Q: What does r2SCAN give for TaRh6Pt2 (C2/m, No. 12)?
A: The electrons per atom (filled shells, Ta 5d) is 3.7, the band centre from the Fermi level (filled shells, Ta 5d) is -3.35 eV, the electrons per atom (filled shells, Rh 4d) is 8.2, the band centre from the Fermi level (filled shells, Rh 4d) is -2.85 eV, the electrons per atom (filled shells, Pt 5d) is 8.8 and the band centre from the Fermi level (filled shells, Pt 5d) is -3.97 eV.

Task: estimate the r2SCAN result for Cr5MnRh6 (Cmmm, No. 65).
Answer: electrons per atom (filled shells, Cr 3d) 4.9, band centre from the Fermi level (filled shells, Cr 3d) -1.99 eV, electrons per atom (filled shells, Mn 3d) 5.5, band centre from the Fermi level (filled shells, Mn 3d) -2.92 eV, electrons per atom (filled shells, Rh 4d) 8.3 and band centre from the Fermi level (filled shells, Rh 4d) -2.81 eV

Q: What does r2SCAN give for Ag4Zn4Al (I4/mmm, No. 139)?
A: The electrons per atom (filled shells, Ag 4d) is 9.8, the band centre from the Fermi level (filled shells, Ag 4d) is -5.65 eV, the electrons per atom (filled shells, Zn 3d) is 10, the band centre from the Fermi level (filled shells, Zn 3d) is -7.94 eV, the electrons per atom (filled shells, Al 3p) is 3.0 and the band centre from the Fermi level (filled shells, Al 3p) is -3.92 eV.

Task: estimate the r2SCAN result for BiRhTiO6 (P312).
Answer: electrons per atom (filled shells, Bi 6s) 1.4, band centre from the Fermi level (filled shells, Bi 6s) -9.09 eV, electrons per atom (filled shells, Bi 6p) 1.1, band centre from the Fermi level (filled shells, Bi 6p) -5.26 eV, electrons per atom (filled shells, Rh 4d) 7.0 and band centre from the Fermi level (filled shells, Rh 4d) -3.15 eV

Task: estimate the r2SCAN result for TmMgSn (I4/mmm, No. 139).
Answer: electrons per atom (filled shells, Tm 5d) 2.2, band centre from the Fermi level (filled shells, Tm 5d) -1.90 eV, electrons per atom (filled shells, Sn 5s) 1.4, band centre from the Fermi level (filled shells, Sn 5s) -7.59 eV, electrons per atom (filled shells, Sn 5p) 3.6 and band centre from the Fermi level (filled shells, Sn 5p) -2.25 eV

Task: estimate the r²SCAN+rVV10 result for Ba2Bi2O2Se3 (C2/m, No. 12).
Answer: electrons per atom (filled shells, O 2p) 5.2, band centre from the valence band top (filled shells, O 2p) -2.62 eV, electrons per atom (filled shells, Se 4p) 4.9 and band centre from the valence band top (filled shells, Se 4p) -1.79 eV

Task: estimate the r²SCAN+rVV10 result for RbCdPuTe3 (Cmcm, No. 63).
Answer: electrons per atom (filled shells, Rb 4p) 6.0, band centre from the valence band top (filled shells, Rb 4p) -11.58 eV, electrons per atom (filled shells, Cd 4d) 10, band centre from the valence band top (filled shells, Cd 4d) -8.95 eV, electrons per atom (filled shells, Pu 6d) 2.2 and electrons per atom (filled shells, Pu 5f) 5.4

Task: estimate the r2SCAN result for FeNi5Al6 (Cmmm, No. 65).
Answer: electrons per atom (filled shells, Fe 3d) 7.1, band centre from the Fermi level (filled shells, Fe 3d) -1.75 eV, electrons per atom (filled shells, Ni 3d) 9.0, band centre from the Fermi level (filled shells, Ni 3d) -2.44 eV, electrons per atom (filled shells, Al 3p) 2.4 and band centre from the Fermi level (filled shells, Al 3p) -4.49 eV

Task: estimate the r²SCAN+rVV10 result for AgCuIn2Te4 (I-42m).
Answer: electrons per atom (filled shells, Ag 4d) 9.9, band centre from the valence band top (filled shells, Ag 4d) -4.11 eV, electrons per atom (filled shells, Cu 3d) 9.8, band centre from the valence band top (filled shells, Cu 3d) -2.17 eV, electrons per atom (filled shells, In 5s) 1.2 and band centre from the valence band top (filled shells, In 5s) -6.37 eV

Task: estimate the r2SCAN result for LaCu2SiP (I4mm, No. 107).
Answer: electrons per atom (filled shells, La 5d) 2.3, band centre from the Fermi level (filled shells, La 5d) -3.61 eV, electrons per atom (filled shells, La 4f) 0.2, band centre from the Fermi level (filled shells, La 4f) -2.27 eV, electrons per atom (filled shells, Cu 3d) 9.7 and band centre from the Fermi level (filled shells, Cu 3d) -3.93 eV

Task: estimate the r2SCAN result for MnAl2 (C2/c, No. 15).
Answer: electrons per atom (filled shells, Mn 3d) 5.9, band centre from the Fermi level (filled shells, Mn 3d) -2.21 eV, electrons per atom (filled shells, Al 3p) 2.3 and band centre from the Fermi level (filled shells, Al 3p) -3.99 eV

Task: estimate the r2SCAN result for La2PdGa2 (C2/m, No. 12).
Answer: electrons per atom (filled shells, La 5d) 2.0, band centre from the Fermi level (filled shells, La 5d) -1.89 eV, electrons per atom (filled shells, La 4f) 0.1, band centre from the Fermi level (filled shells, La 4f) -1.33 eV, electrons per atom (filled shells, Pd 4d) 9.2 and band centre from the Fermi level (filled shells, Pd 4d) -3.19 eV

Task: estimate the r2SCAN result for Ta2Co3Si (P6_3/mmc, No. 194).
Answer: electrons per atom (filled shells, Ta 5d) 4.1, band centre from the Fermi level (filled shells, Ta 5d) -2.87 eV, electrons per atom (filled shells, Co 3d) 7.9, band centre from the Fermi level (filled shells, Co 3d) -2.14 eV, electrons per atom (filled shells, Si 3p) 3.1 and band centre from the Fermi level (filled shells, Si 3p) -4.58 eV

Task: estimate the r2SCAN result for InNpO4(OH)2 (P-1, No. 2).
Answer: electrons per atom (filled shells, In 5s) 0.5, band centre from the valence band top (filled shells, In 5s) -5.46 eV, electrons per atom (filled shells, In 5p) 0.7, band centre from the valence band top (filled shells, In 5p) -3.76 eV, electrons per atom (filled shells, Np 6d) 1.7 and band centre from the valence band top (filled shells, Np 6d) -3.44 eV

Q: What does r²SCAN+U give for MnCr2TaO8 (Cmmm, No. 65)?
A: The electrons per atom (filled shells, O 2p) is 4.9 and the band centre from the valence band top (filled shells, O 2p) is -3.68 eV.

Task: estimate the r²SCAN+rVV10 result for Li2HgSnSe4 (I-42m, No. 121).
Answer: electrons per atom (filled shells, Hg 5d) 10, band centre from the valence band top (filled shells, Hg 5d) -6.01 eV, electrons per atom (filled shells, Sn 5s) 1.2, band centre from the valence band top (filled shells, Sn 5s) -7.67 eV, electrons per atom (filled shells, Sn 5p) 2.0 and electrons per atom (filled shells, Se 4p) 4.9